We ran PBE on the point defect Sb_Sn in HfSnSi2O8 (I-4m2) (substitution level 1/4) and found that its substitutional energy is 1.58 eV. We ran PW91 on the point defect Pt_Ni in HfNi2Si2 (I4/mmm) (substitution level 1/10) (remark: doubtful: it includes the strain energy of another functional's geometry) and found that its substitutional energy is 0.03 eV. We ran SevenNet-l3i5 (machine-learned potential) on Nb substituting for Ti in rock-salt TiN (Fm-3m) (1 in 16) and found that its substitutional energy is 1.69 eV. We ran PBE on Sn substituting for In in delafossite CuInO2 (R-3m) (1 in 7) and found that its substitutional energy is 0.48 eV. When the point defect P_Se (site 2 of 5) in Ta2W2Se5Te3 (P3m1) (substitution level 1/15) is calculated with PBE+D3(BJ), the substitutional energy is 1.38 eV. When the point defect O_N (next to 1 Si) in zinc silicon nitride (R3m) (substitution level 1/14) is calculated with PBE, the substitutional energy is -1.94 eV. When the point defect I_Se in PdTeSe (P3m1) (substitution level 1/9) is calculated with r2SCAN+rVV10 (remark: doubtful: it includes the strain energy of another functional's geometry), the substitutional energy is 0.31 eV. When the point defect Hg_In in CuPt-ordered InGaSb2 (R3m) (substitution level 1/7) is calculated with PET-MAD-S 1.6 (machine-learned potential), the substitutional energy is 0.79 eV. We ran vdW-DF-cx on the point defect In_Ta in TaNbSSe3 (P3m1) (substitution level 1/4) (remark: doubtful: it includes the strain energy of another functional's geometry) and found that its substitutional energy is 3.07 eV. We ran PBE on the point defect As_P (3-fold site) in MoNiP (P-62m) (substitution level 1/9) and found that its substitutional energy is 1.22 eV. When the point defect Sn_Sc in TlScS2 (P63/mmc) (+1% biaxial strain in the (0001) plane, 1/8 doping) is calculated with PBEsol, the substitutional energy is 4.18 eV. When the point defect Cu_Ag in Na3AgO (R-3m) (substitution level 1/7) is calculated with PET-OMat-S+D3(BJ) (machine-learned potential), the substitutional energy is 0.84 eV. We ran SCAN on the point defect Sn_As in Ga3NPAs (P3m1) (substitution level 1/4) (remark: doubtful: it includes the strain energy of another functional's geometry) and found that its substitutional energy is 1.74 eV. When the point defect Pb_Ga in In2GaAlAs4 (R3m) (substitution level 1/4) is calculated with SevenNet-0 (machine-learned potential), the substitutional energy is 0.94 eV. When the point defect In_Pb in PbCdI4 (R-3m) (substitution level 1/4) is calculated with PBE+D3(BJ), the substitutional energy is 0.78 eV. When the point defect Cr_Mo in MoAl5 (R-3c) (substitution level 1/8) is calculated with r2SCAN, the substitutional energy is 1.24 eV.